## indium gallium oxide (amorphous, 1 In per 1 Ga), interstitial H (charge -1)
r²SCAN results
remark: not checked against measurements; a learned potential made the glass; with the core hole its sign may differ; some sites include a lasting rearrangement of the glass; most sites probably have a lower form
scatter (1σ) of the initial-state O 1s binding-energy shift (among 32 sites, each averaged over the O within 4 Å of the defect, relative to the same atoms without it): 0.11 eV